DFT results

At the r²SCAN+rVV10 level, ZnSnAsP [I212121] shows an electrons' distance to the next band at their edge of 0.67 eV, a holes' least distance to the next band, among the states near their edge of 0.00 eV, a hole mass in the lightest direction of 0.36 mₑ, a hole mass in the heaviest direction of 0.40 mₑ, a distance from the holes' edge to the other spin's of 0.00 eV and a holes' distance to the next band at their edge of 0.03 eV.
At the PBEsol level, Ba8Sr7NdBi8In8O48 [P1] shows an energy of formation of -2.01 eV per atom.